DFT results

- α-cristobalite SiO2(101) with 4.9 Cl per nm², etch step (*O)3SiCl + HF(g) + HF(g) → (*O)2SiClF + *OH + HF(g) (HF breaking the Si-O back bond, with a second HF as the proton's relay), 1.63 nm² cell: HSE06-D3(BJ)//r²SCAN+rVV10 (remark: not checked against measurements) combined adsorption energy E_ads of both molecules in the pre-reaction complex (negative if favourable) -0.52 eV, energy of reaction for infinitely separated reactants and products 0.63 eV, reaction energy E_rxn (separated reactants to separated products, best of the sites sampled) -0.22 eV, final-state energy relative to the separated reactants (products still adsorbed) 0.48 eV
- Si(110), with one H on each top Si atom, etch step (*Si)(*SiH)2Si(OH) + H2O(g) + NH3(g) → (*SiH)2Si(OH)2 + *SiH + NH3(g) (H2O breaking the Si-Si back bond, with NH3 as the proton's relay), 1.25 nm² cell: HSE06-D3(BJ)//r²SCAN+rVV10 (remark: not checked against measurements) combined adsorption energy E_ads of both molecules in the pre-reaction complex (negative if favourable) -0.88 eV, energy of reaction for infinitely separated reactants and products -0.33 eV, final-state energy relative to the separated reactants (products still adsorbed) -0.51 eV, desorption energy of the gas-phase product 0.18 eV
- β-Si3N4(0001) surface with 6.0 OH groups and 6.0 NH groups per nm², etch step (*N)SiF3 + HF(g) + HF(g) → *NH + HF(g) + SiF4(g) (HF breaking the last Si-N back bond, with a second HF as the proton's relay; once the site has reacted with 2 HF), 1.50 nm² cell: HSE06-D3(BJ)//r²SCAN+rVV10 with a ωB97M-V cluster correction (remark: not checked against measurements; the adsorbed state has already changed a bond; the surface is metastable, as it has a lower form) combined adsorption energy E_ads of both molecules in the pre-reaction complex (negative if favourable) -1.05 eV
- Ge(111) surface with each topmost Ge atom bonded to one H atom, etch step (*Ge)GeBr3 + HF(g) + H2O(g) → *GeH + GeBr3F(g) + H2O(g) (HF breaking the last Ge-Ge back bond, with H2O as the proton's relay), 1.25 nm² cell: r²SCAN+rVV10 (remark: not checked against measurements) combined adsorption energy E_ads of both molecules in the pre-reaction complex (negative if favourable) -0.90 eV, energy of reaction for infinitely separated reactants and products 0.52 eV, final-state energy relative to the separated reactants (products still adsorbed) -0.03 eV, E(both gaseous products desorbed) − E(both adsorbed) 0.55 eV
- Si0.5Ge0.5(100), with OH on each dimer's Si and H on its Ge, on alternate sides of the row, etch step (*Ge)2(*GeH)Si(OH) + H2O(g) + H2O(g) → (*Ge)2Si(OH)2 + *GeH2 + H2O(g) (H2O breaking the Si-Ge dimer bond, with a second H2O as the proton's relay), at the Si that starts bonded to O at 1.66, Ge at 2.39, Ge at 2.39 and Ge at 2.46 Å, whose 2.46 Å bond breaks, 1.22 nm² cell: RPBE//r²SCAN+rVV10 (remark: not checked against measurements; one random arrangement of the alloy) combined adsorption energy E_ads of both molecules in the pre-reaction complex (negative if favourable) -0.56 eV, energy of reaction for infinitely separated reactants and products -0.30 eV, reaction energy E_rxn (separated reactants to separated products, best of the sites sampled) -0.35 eV, final-state energy relative to the separated reactants (products still adsorbed) -0.32 eV, desorption energy of the gas-phase product 0.03 eV
- hydroxylated α-Al2O3(0001), with 15.3 bridging OH per nm², etch step *Al + *OH + HF(g) + H2O(g) → *Al-F + H2O(g) + H2O(g) (HF turning OH into H2O, with H2O as the proton's relay), 1.37 nm² cell: RPBE//r²SCAN+rVV10 (remark: not checked against measurements) combined adsorption energy of the two reactant molecules before reaction (negative = exothermic) -0.72 eV, reaction energy ΔE = E(separated products) − E(separated reactants), best site found -0.83 eV
- amorphous Si2N2O with 1.7 NH2, 3.4 OH and 3.4 NH per nm², etch step (*NH)2(*O)Si(OH) + H2O(g) + H2O(g) → (*NH)(*O)Si(OH)2 + *NH2 + H2O(g) (H2O breaking the Si-N back bond, with a second H2O as the proton's relay), at the Si that starts bonded to O at 1.62, O at 1.66, N at 1.70 and N at 1.73 Å, whose 1.73 Å bond breaks, 1.18 nm² cell: rev-vdW-DF2//r²SCAN+rVV10 (remark: not checked against measurements; one patch of a glass that a learned potential made; one site of one small amorphous model; the surface is metastable, as it has a lower form) combined adsorption energy E_ads of both molecules in the pre-reaction complex (negative if favourable) -1.39 eV, reaction energy E_rxn (separated reactants to separated products, best of the sites sampled) -0.85 eV
- fluorinated wurtzite ZnO(10-10), with 11.9 F per nm², etch step *ZnF + *O + HF(g) + H2O(g) → *ZnF-F + *O-H + H2O(g), where F is shared with Zn and Zn (HF splitting its H-F bond over ZnF and O, with H2O as the proton's relay), at a site with one Zn that starts bonded to O at 1.88, O at 1.93, O at 1.99 and F at 2.05 Å, 1.34 nm² cell: rev-vdW-DF2//r²SCAN+rVV10 (remark: not checked against measurements; the surface is metastable, as it has a lower form) combined adsorption energy E_ads of both molecules in the pre-reaction complex (negative if favourable) -1.30 eV, energy of reaction for infinitely separated reactants and products -0.72 eV, final-state energy relative to the separated reactants (products still adsorbed) -1.65 eV, desorption energy of the gas-phase product 0.92 eV
- fluorinated monoclinic ZrO2(001), with 7.5 bridging F per nm², etch step *ZrF2 + *O + HF(g) + HF(g) → *ZrF2-F + *O-H + HF(g) (HF splitting its H-F bond over ZrF2 and O, with a second HF as the proton's relay), 1.07 nm² cell: rev-vdW-DF2//r²SCAN+rVV10 (remark: not checked against measurements) combined adsorption energy E_ads of both molecules in the pre-reaction complex (negative if favourable) -1.37 eV, energy of reaction for infinitely separated reactants and products -1.33 eV, final-state energy relative to the separated reactants (products still adsorbed) -1.89 eV, desorption energy of the gas-phase product 0.56 eV